According to DFT-HSE06, LaPtSi (lanthanum platinum silicide) (I4_1md, no. 109) ((001)-plane biaxial strain: -1.5%) has a calculated band gap of 0.00 eV. In experiments on unstrained LaPtSi (tI12, I41md), the band gap is 0 eV (a metal, no gap).
At the DFT-HSE06 level, CsSnF2Br (Cm, no. 8) (+1.5% strain applied along the [010] axis) shows a calculated band gap of 3.81 eV.